Formula  Case  Method  Remark  E_a,rev (from adsorbed products) [eV]
amorphous SiO₂ surface bearing 4.1 OH groups per nm²  reaction O-SiH(NMe2)2* + H2O → O-SiH(NMe2)(OH)* + HNMe2 (co-reactant's ligand exchange; following O-H* + SiH(NMe2)3 → O-SiH(NMe2)2* + HNMe2; the grafted Si is bonded to one O of the surface), 1.45 nm² surface cell  rev-vdW-DF2//r2SCAN+rVV10  r2SCAN+rVV10 missed its lab check on barriers; a higher saddle may lie on the way; one patch of a glass that a learned potential made; the by-product is still bonded  0.34